First-principles data

Task: estimate the r2SCAN meta-GGA result for Al2NO in R-3m.
Answer: computed band gap 0.00 eV